formula & case & functional & remark & result \\
\hline
Si(100)-(2×1), with one H on each dimer atom & reaction Si-H* + Ge(NMe2)4 → Si-Ge(NMe2)3* + HNMe2 (ligand exchange on a hydrogen-ended surface), 1.18 nm² cell & HSE06-D3(BJ)//r²SCAN+rVV10 & its k-points omit Γ, so the gap may be too wide & calculated band gap of the thin slab before the reaction step (surface states included) 2.12 eV; highest occupied level of the slab relative to the vacuum level before the reaction -5.50 eV; slab ε$_{LUMO}$ referenced to the vacuum level (before reaction) -3.38 eV; calculated thin-slab E$_g$ including surface states after reaction and desorption of any gaseous byproduct 2.13 eV; energy of the slab's highest occupied state with respect to vacuum after reaction and desorption of any gaseous byproduct -5.27 eV; slab LUMO energy relative to vacuum after the reaction step (any gaseous product removed) -3.15 eV \\
bare β-Si3N4(0001) & reaction Ti(NMe2)3* → Ti(NMe2)2* + NMe2* (further dissociation; following Ti(NMe2)4 → Ti(NMe2)3* + NMe2*; the grafted Ti is bonded to three N of the surface), 1.50 nm² cell & HSE06-D3(BJ)//r²SCAN+rVV10 & the saddle may be that of another motion & calculated band gap E$_g$ of the thin slab with surface states at the transition-state geometry 2.08 eV \\
α-cristobalite SiO$_2$(101) surface with 4.9 single silanol groups/nm² & reaction O-In(acac)2* + H2O → O-In(OH)(acac)* + Hacac (co-reactant's ligand exchange; following O-H* + In(acac)3 → O-In(acac)2* + Hacac; the grafted In is bonded to one O and one OH of the surface), lateral cell size 1.63 nm² & r²SCAN+rVV10 & - & calculated band gap of the thin slab before the reaction step (surface states included) 3.70 eV; calculated band gap E$_g$ of the thin slab with surface states at the transition-state geometry 2.81 eV \\